Calculated properties

reaction Rh(C2H4)2(acac)* → Rh(C2H4)2* + acac* on Rh(111) precovered with 10.2 H per nm², 1.57 nm² cell, acac: acetylacetonate; rev-vdW-DF2 (remark: this method missed its lab check on clean surfaces' barriers; any barrier to entering the layer is left out); apparent activation energy relative to the gas-phase reactant -1.61 eV
dissociation of adsorbed CH₃CH₂OH into adsorbed CH₂CH₂OH and H on the Ru(0001) surface precovered with 1.9 MeCp ligands per nm², 1.59 nm² surface supercell; RPBE//rev-vdW-DF2 (remark: any barrier to entering the layer is left out); apparent activation energy relative to the gas-phase reactant 1.36 eV
SiH₂CH₃–H bond-breaking step SiH₃CH₃* → SiH₂CH₃* + H* on Si-terminated CoSi₂(111) with 3.4 acac nm⁻² preadsorbed, 1.49 nm² cell, acac: acetylacetonate; RPBE//rev-vdW-DF2 (remark: the layer has a lower arrangement that the search missed); apparent activation energy relative to the gas-phase reactant 2.43 eV
Al(C₂H₅)₃(ads) → Al(C₂H₅)₂(ads) + C₂H₅(ads) on θ-CuAl₂(001) (Al termination, C₂H₅ precoverage 6.2 nm⁻²), 1.46 nm² surface supercell; optB88-vdW//rev-vdW-DF2 (remark: the same calculation in rev-vdW-DF2 missed its lab check on clean surfaces' barriers; the layer has a lower arrangement that the search missed; the surface itself rearranges; the layer rearranges into a higher form than its reference, and a lower one may exist); apparent activation energy relative to the gas-phase reactant 1.61 eV
CH₃CH₂I* → C₂H₅* + I* on Mo(110) precovered with 2.7 CH₂CHCH₂/nm², 1.12 nm² surface supercell; optB88-vdW//rev-vdW-DF2 (remark: the same calculation in rev-vdW-DF2 missed its lab check on clean surfaces' barriers; any barrier to entering the layer is left out); apparent activation energy relative to the gas-phase reactant -0.94 eV
reaction SiH₃N(CH₃)₂* → SiH₂N(CH₃)₂* + H* on Si-terminated tetragonal MoSi₂(112) precovered with 8.1 CO per nm², 1.24 nm² surface supercell; optB88-vdW//rev-vdW-DF2 (remark: the same calculation in rev-vdW-DF2 missed its lab check on clean surfaces' barriers; the layer has a lower arrangement that the search missed; the surface itself rearranges; counts from the reactant's rearranged layer; the top may be too high, as its layer is in a higher form than the reactant's; may include a further rebuilding of the surface; only an estimate, as no saddle converged); apparent activation energy relative to the gas-phase reactant 0.46 eV
the reaction SiH3N(CH3)2* → N(CH3)2* + SiH3* on Si-terminated IrSi(011) (axes b < a < c) precovered with 3.8 N(CH3)2 per nm², 1.57 nm² cell; optB88-vdW//rev-vdW-DF2 (remark: the same calculation in rev-vdW-DF2 missed its lab check on clean surfaces' barriers; the layer rearranges into a higher form than its reference, and a lower one may exist; any barrier to entering the layer is left out; only an estimate, as no saddle converged); apparent activation energy relative to the gas-phase reactant -0.20 eV
reaction NiCp2* → Ni(cyclo[CCHCHCHCH])(Cp)* + H* on Ni/Si-terminated NiSi(111) precovered with 5.2 CH3 per nm², 1.54 nm² surface supercell; RPBE//rev-vdW-DF2 (remark: the barrier may be too high, as the path starts above the reactants' lowest state; the layer rearranges into a higher form than its reference, and a lower one may exist); apparent activation energy relative to the gas-phase reactant 2.74 eV; transition-state energy relative to that on the clean surface, both referenced to the gas phase 2.28 eV
the reaction Ir(EtCp)(cod)* → Ir(cyclo[CCH2CH2CHCHCH2CH2CH])(EtCp)* + H* on Ir(211) precovered with 7.7 CO per nm², 1.82 nm² cell, cod: 1,5-cyclooctadiene; optB88-vdW//rev-vdW-DF2 (remark: the same calculation in rev-vdW-DF2 missed its lab check on clean surfaces' barriers; the barrier may be too high, as the path starts above the reactants' lowest state; any barrier to entering the layer is left out); apparent activation energy relative to the gas-phase reactant -0.26 eV
surface reaction NiCl₂(ads) → NiCl(ads) + Cl(ads) on NiAl(110) (Al/Ni termination, Al precoverage 12.8 nm⁻²), 0.94 nm² surface supercell; RPBE//rev-vdW-DF2; apparent activation energy relative to the gas-phase reactant -3.13 eV; transition-state energy relative to that on the clean surface, both referenced to the gas phase -1.50 eV
TaF₅* dissociation into TaF₄* and F* on Si-terminated TaSi₂(10-12) with 6.5 preadsorbed I atoms per nm², 1.53 nm² surface supercell; RPBE//rev-vdW-DF2 (remark: the search may have missed a lower arrangement of the layer); apparent activation energy relative to the gas-phase reactant 2.10 eV
reaction SiH₃N(CH₃)₂* → N(CH₃)₂* + SiH₃* on the Co/Si termination of CoSi(100) precovered by acac at 2.6 per nm², 1.56 nm² cell, acac: acetylacetonate; r2SCAN+rVV10//rev-vdW-DF2 (remark: the same calculation in rev-vdW-DF2 missed its lab check on clean surfaces' barriers; the energy of spin polarization is rev-vdW-DF2's; only an estimate, as no saddle converged; the slab's lower magnetic state isn't used); apparent activation energy relative to the gas-phase reactant 1.07 eV